Calculated properties

crystal; space group; method; hole mass (harmonic mean over directions) [m_e]; energy of mixing from CdZn4S3Se2 and CdZn4Te3Se2 in the Cm structure [meV/atom]
monoclinic Cd2S3Se4Te3Zn8; Pm, monoclinic; DFT (LDA); 0.327; 7.842